DFT results

| compound | symmetry | method | largest principal static electronic refractive index n(0) | E0 (Wemple-DiDomenico model) [eV] |
|---|---|---|---|---|
| Hf6O20SiSn3 | P2/c | r2SCAN with the gap of HSE06, with independent particles | 2.01 | 10.7 |